## orthorhombic SnSi3 [Pmmn], uniaxial strain ε = -3% along [010]
r2SCAN results
energy difference ΔE with respect to the unstrained lattice: 9.383 meV per atom
longitudinal stress in uniaxial tension (+) or compression (−): -4.334 GPa